Computed values

[r2SCAN meta-GGA] Ta3Ag (space group P4/mmm): density = 15.11 g/cc, avg. NN distance r_NN = 2.832 Å, cell parameter a = 3.354 Å, unit cell dimension c = 6.360 Å, average distance between Ag and its 14 nearest neighbours = 3.072 Å